Simulation summary

SnBiSbS4, free-standing 2D crystal by r²SCAN => calculated energy gap 0.86 eV
ZrSi2N4 (space group Pm) by GFN1-xTB (tight binding) => calculated energy gap 1.45 eV